Computed values

Fe₆GaGe (P6̄m2), neutral vacant Fe site (Va(Fe)) (site 2 of 2), 24-atom cell | PBEsol+DMFT | long-time d-shell moment in the paramagnet (maximum over sites): 1.535 μB | highest instantaneous on-site magnetic moment of the d electrons: 2.219 μB
Fe₅Co₄Ge (C2/m), (100) face, 5.7 Å film | PBEsol | vacuum work function: 4.53 eV